Simulation summary

Calculations on LaIr3Si7 [R-3c] with r²SCAN yield a magnitude of e²qQ/h at the Ir site of 275 MHz and a highest nuclear quadrupole resonance frequency of iridium of 149 MHz.

Calculations on Sc3Ni2Au [P4/mmm] with r²SCAN yield a magnitude of e²qQ/h at the Au site of 95.0 MHz and a highest nuclear quadrupole resonance frequency of gold of 47.5 MHz.